HSE06+D3(BJ) run on C8H20Cl4Se2Sn (space group P21/c, no. 14), at 2 GPa finished: computed band gap = 3.73 eV
MS2 run on HfWNbC3 (hafnium tungsten niobium carbide) (space group P3m1, no. 156) finished: density of states within about 0.2 eV of the Fermi level = 0.340 states/eV per atom